| formula | system | theory | remark | isotropic ²⁹Si hyperfine coupling a [MHz] | axial ²⁹Si hyperfine coupling b (A∥ = a + 2b) [MHz] |
|---|---|---|---|---|---|
| silicon (Si) | substitutional Cr dopant (Cr_Si), charge -1, spin 3/2, about C3v symmetry, nucleus: Si with 4 Si at 2.32 to 2.36 Å, 3.8 Å from the atom with the most spin, mean of 3 alike | PBEsol on HSE06 geometries | the isotropic part lacks core polarization | -5.01 | 0.05 |